First-principles data

[LDA (VWN)] PdNi2Sn [P4/mmm]: density of states within about 0.4 eV of the Fermi level = 0.771 states/eV per atom
[HSE06] Nb3Si2 [P4/mbm], Li_{Si}, 4.17% Li-doped: density of states within about 0.4 eV of the Fermi level = 0.387 states/eV per atom
[rev-vdW-DF2] RuCuAl4 [P4/nbm]: density of states within about 0.4 eV of the Fermi level = 0.432 states/eV per atom
[r2SCAN] BaCu2Al3 [P6/mmm]: density of states within about 0.4 eV of the Fermi level = 0.345 states/eV per atom
[PBEsol] Sr3Fe2SnO9 [P-3], neutral Sn-on-Fe antisite, 45-atom cell: density of states within about 0.4 eV of the Fermi level = 0.236 states/eV per atom, spin polarisation near the Fermi level = -34.98 %, net spin moment of the cell = 17.87 μB, largest spin moment on one atom = 2.925 μB
[HISS] ZrPd2P2 [P-3m1]: density of states within about 0.4 eV of the Fermi level = 0.472 states/eV per atom
[PBEsol] L12 CrPt3 [Pm-3m], Ga_{Pt}, site fraction 1/24: density of states within about 0.4 eV of the Fermi level = 0.957 states/eV per atom, spin polarisation near the Fermi level = 66.95 %, net spin moment of the cell = 22.41 μB, largest spin moment on one atom = 2.837 μB
[r2SCAN] Hf3Co8Cu [R3m], neutral Co_{Hf} (next to 12 Co, 3 Cu and 1 Hf), 36 atoms per supercell: density of states within about 0.4 eV of the Fermi level = 0.853 states/eV per atom, spin polarisation near the Fermi level = -50.57 %, net spin moment of the cell = 33.65 μB, largest spin moment on one atom = 2.053 μB
[vdW-DF2] NbW2MoCo8 [P3m1], neutral W vacancy (next to 12 Co, 1 Mo and 3 W), 36-atom cell (remark: doubtful: the result may owe much to the strain of another method's geometry): density of states within about 0.4 eV of the Fermi level = 1.612 states/eV per atom, spin polarisation near the Fermi level = -1.63 %, net spin moment of the cell = 2.811 μB, largest spin moment on one atom = 0.213 μB
[PBEsol] Ca2Cu3InGa4 [P-4m2], neutral Ga-on-Ca antisite, 30-atom cell: density of states within about 0.4 eV of the Fermi level = 0.420 states/eV per atom
[PBEsol] Zr4InGeN2 [P-6m2]: density of states within about 0.4 eV of the Fermi level = 0.432 states/eV per atom
[GAM] Sc2Ti2N3 [P-1], S_{N} (next to 3 Sc and 3 Ti), site fraction 1/15: density of states within about 0.4 eV of the Fermi level = 0.410 states/eV per atom